Calculated properties

Q: What does r2SCAN+rVV10 give for the (130) surface of LaI2F (I4/m)?
A: The surface energy γ is 0.09 J/m^2.

Q: What does r2SCAN+rVV10 give for the (0001) K$_{2}$HgAs$_{6}$O$_{15}$ surface (P3, #143)?
A: The surface energy γ is 0.15 J/m^2.

Q: What does r²SCAN give for the (01$\bar{1}$) Li$_{3}$CuGaAl$_{3}$Ge$_{8}$N$_{16}$ surface (P1, #1)?
A: The surface energy γ is 1.82 J/m^2.

Q: What does r2SCAN+rVV10 give for the (511) surface plane of Ca$_{3}$Mg$_{5}$F$_{16}$ (calcium magnesium fluoride) (P2$_{1}$/c, #14)?
A: The surface energy γ is 0.82 J/m^2.

Q: What does r²SCAN give for the (0001) surface plane of Ru-Pt compound Ru$_{3}$Pt$_{2}$ (R$\bar{3}$m, #166)?
A: The surface energy γ is 1.31 J/m^2.

Q: What does r²SCAN give for the (021) surface plane of TiNb$_{3}$Re$_{2}$B$_{4}$ (titanium niobium rhenium boride) (Cmcm, #63)?
A: The surface energy γ is 3.54 J/m^2.

Q: What does r2SCAN+rVV10 give for the (001) SnGe$_{3}$(SeO$_{3}$)$_{8}$ surface (P$\bar{1}$, #2)?
A: The surface energy γ is 0.78 J/m^2.

Task: estimate the r2SCAN+rVV10 result for the (110) surface plane of Ba-Bi compound Ba$_{2}$Bi (I4/mmm, #139).
Answer: surface energy γ 0.57 J/m^2

Q: What does r²SCAN give for the (120) surface plane of GaAlN$_{2}$ (gallium aluminum nitride) (Pmc2$_{1}$, #26)?
A: The surface energy γ is 2.17 J/m^2.

Task: estimate the r²SCAN result for the (211) surface plane of Ta$_{3}$B$_{2}$ (tantalum boride) (P4/mbm, #127).
Answer: surface energy γ 3.44 J/m^2

Q: What does r²SCAN give for the (10$\bar{1}$1) surface plane of Mn-Fe-Sn compound Mn$_{3}$Fe$_{9}$Sn$_{8}$ (R$\bar{3}$m, #166)?
A: The surface energy γ is 1.04 J/m^2.

Task: estimate the r²SCAN result for the (100) AgPSe surface (Pnma, #62).
Answer: surface energy γ 0.22 J/m^2

Task: estimate the r²SCAN result for the (02$\bar{1}$) surface plane of Ni-Pd-Cu-In compound Ni$_{2}$Pd$_{4}$Cu$_{3}$In$_{3}$ (P$\bar{1}$, #2) (non-spin-polarized).
Answer: surface energy γ 1.28 J/m^2

Q: What does LDA give for the (101) Sc$_{4}$Zr$_{2}$Cu$_{8}$Be$_{12}$Zn$_{3}$ surface (I4/mmm, #139)?
A: The surface energy γ is 2.26 J/m^2.

Task: estimate the r2SCAN+rVV10 result for the (111) Ba$_{2}$SnSe$_{3}$F$_{2}$ surface (Pnma, #62).
Answer: surface energy γ 0.56 J/m^2

Task: estimate the r²SCAN result for the (10$\bar{1}$0) surface plane of AgCuGa$_{2}$O$_{4}$ (silver copper gallium oxide) (P$\bar{6}$m2, #187).
Answer: surface energy γ 0.88 J/m^2